{"compound": "orthorhombic TaRhSi", "space_group": "Pnma", "method": "r²SCAN", "elastic constant (C44) [GPa]": 146, "elastic constant (C55) [GPa]": 140, "elastic constant (C66) [GPa]": 166}
{"compound": "monoclinic Rb4U5O16Cl2", "space_group": "P2_1/c", "method": "r²SCAN", "energy of formation [eV per atom]": -3.04}
{"compound": "orthorhombic Rb2MgTlSb2", "space_group": "Ibam", "method": "r2SCAN+rVV10", "quadrupole coupling size (Sb) [MHz]": 292, "highest NQR line (Sb) [MHz]": 84.1}
{"compound": "tetragonal Co4Ni4Pt5", "space_group": "I4/m", "method": "r²SCAN", "states at Fermi level with spin-orbit coupling [per eV per atom]": 0.68, "cohesive energy with spin-orbit coupling [eV/atom]": 4.88}
{"compound": "tetragonal LaScSn", "space_group": "P4/nmm", "method": "r²SCAN", "field gradient's asymmetry (Sn)": 0.00}
{"compound": "tetragonal ScIn2Ga", "space_group": "P4/mmm", "method": "r²SCAN", "absorption of a small sphere in water (400 to 700 nm) [μm²/μm³]": 13, "absorption of a small sphere in water (700 to 1350 nm) [μm²/μm³]": 3.5}
{"compound": "Sc4Ni2IrCu", "space_group": "R-3m", "method": "r²SCAN", "resistivity times mean free path along worst axis [×10⁻¹⁶ Ω m²]": 11.9}
{"compound": "triclinic C4H11AuBIN2", "space_group": "P-1", "method": "r2SCAN+rVV10", "mean Bader charge (N) [e]": -1.46, "mean Bader charge (H) [e]": -0.06, "mean Bader charge (Au) [e]": 0.16, "mean Bader charge (B) [e]": 2.05, "mean Bader charge (C) [e]": 0.43, "mean Bader charge (I) [e]": -0.33}
{"compound": "rhombohedral BiMnSe2", "space_group": "R-3m", "method": "r2SCAN+rVV10", "nearest neighbours (Mn–Se) [Å]": 2.54, "nearest neighbours (Bi–Se) [Å]": 2.90}
{"compound": "cubic Hg6SnP4Cl6", "space_group": "P2_13", "method": "r²SCAN", "bulk modulus [GPa]": 46}
{"compound": "tetragonal Sr2Pd4SnSi3", "space_group": "P-4m2", "method": "r²SCAN", "bulk modulus [GPa]": 99}
{"compound": "tetragonal Sr2Pd4CuSn3", "space_group": "P-4m2", "method": "r²SCAN", "bulk modulus [GPa]": 83}